Simulation summary

When rhombohedral Sr₃CuAg₂As₃ (#155) (at 2 GPa) is calculated with r2SCAN (remark: without LO-TO splitting), the highest zone-center phonon frequency is 229 cm-1.
We ran r2SCAN on trigonal Mg₃Cd₂ZnSe₆ (#156) (remark: without LO-TO splitting) and found that its highest zone-center phonon frequency is 320 cm-1.